{"compound": "Zr6AgGa", "space_group": "Pm-3", "method": "TM", "average DOS within approximately ±0.2 eV of the Fermi level [states/eV per atom]": 0.953}
{"compound": "Ta4Ti3", "space_group": "P6/mmm", "method": "DFT (PBEsol)", "average DOS within approximately ±0.2 eV of the Fermi level [states/eV per atom]": 1.464, "isotropic shear modulus μ (Hill approximation) [GPa]": 25.15, "modulus of elasticity (Hill average) [GPa]": 71.69, "stiffness matrix element C11 [GPa]": 184.8, "stiffness matrix element C12 [GPa]": 128.7, "stiffness matrix element C13 [GPa]": 146.0}
{"compound": "CHf2N2Zr", "space_group": "P3m1, no. 156", "system": "uniaxial strain ε = +3% along [11-20]", "method": "hybrid DFT (HSE06)", "average DOS within approximately ±0.2 eV of the Fermi level [states/eV per atom]": 0.227, "strain energy per atom [meV atom⁻¹]": 14.19, "longitudinal stress in uniaxial tension (+) or compression (−) [GPa]": 11.98}
{"compound": "TeTi5", "space_group": "C2/m, no. 12", "method": "hybrid DFT (HSE06)", "average DOS within approximately ±0.2 eV of the Fermi level [states/eV per atom]": 0.469}